Calculated properties

formula; case; method; remark; F_restore on the departing fragment, t = 259.5 fs [eV/Å]
a-HfO2 with 6.7 OH nm⁻²; recoil ejection of Hf(OH) from the surface, 21.96 eV recoil of Hf(OH) as a whole along the outward surface normal, 5 Hf-O bonds to the surface, Hf 3.64 Å below the highest atom, 1.19 nm² cell, 0 K, single trajectory, departing fragment = kicked atoms plus any ligands still attached, minus any atoms that broke away; r²SCAN molecular dynamics; "may be off, as the trajectory didn't conserve energy well; a learned potential made the glass"; -0.10